Simulation summary

Q: What does DFT (r2SCAN) give for ScZr2Zn (Cm)?
A: The interband ε2 (3 eV) is 15 and the interband ε2 (5 eV) is 6.7.

Q: What does DFT (r2SCAN) give for Al1 C2 Ti1 W2 (No. 194)?
A: The interband ε2 (0.5 eV) is 39, the interband ε2 (0.75 eV) is 21, the interband ε2 (1 eV) is 24, the interband ε2 (1.25 eV) is 23, the interband ε2 (1.5 eV) is 20 and the interband ε2 (2 eV) is 19.